[r2SCAN + T-matrix and Boltzmann transport] 4H-SiC (P63mc, hexagonal), Se incorporated on the C sublattice (Se_C), 4H, C h-site, charge state 0, isotropic average (remark: this method missed its lab check): κph (T = 300 K, n_def = 1 × 10¹⁷ cm⁻³) = 426 W m⁻¹ K⁻¹, lattice thermal conductivity κL (300 K, 1e18 defects/cm³) = 407 W m⁻¹ K⁻¹, lattice thermal conductivity κl (300 K, 1e19 defects/cm³) = 318 W m⁻¹ K⁻¹, κ_latt(300 K) at a defect concentration of 1×10²⁰ cm⁻³ = 168 W m⁻¹ K⁻¹